Computed values

When Hg substituting for B (site 1 of 4) in Ga3AlB4N8 (P3m1) (25% Hg) is calculated with PBEsol+SOC (remark: doubtful: the moment doesn't fit the electron count, so bands are partly filled on this k-mesh), the net spin moment of the cell is 0.779 μB, the largest spin moment on one atom is 0.555 μB and the largest orbital moment on one atom, in size is 0.009 μB.

When Cl$_{O}$ (site 1 of 3) in B-V$_2$O$_5$ (C2/c) (3.33% Cl-doped) is calculated with DFT-PBEsol (remark: doubtful: the moment doesn't fit the electron count, so bands are partly filled on this k-mesh), the net spin moment of the cell is 0.584 μB and the largest spin moment on one atom is 0.137 μB.

We ran BEEF-vdW on Al substituting for V in CaV2O5 (Pmmn) (1 in 8) and found that its net spin moment of the cell is 0.000 μB and its largest spin moment on one atom is 0.931 μB.

When Cu substituting for Cd in CdSnGe2O7 (Imma) (1 in 4) is calculated with DFT-HSE06, the net spin moment of the cell is 1 μB and the largest spin moment on one atom is 0.793 μB.